Simulation summary

compound	space group	theory	remark	resistivity at 600 K by DMFT [μΩ cm]
MnFeSi2	P21	r2SCAN+DMFT at 600 K with a fixed double counting, paramagnetic, with an assumed rate for phonons	with mostly assumed scattering	202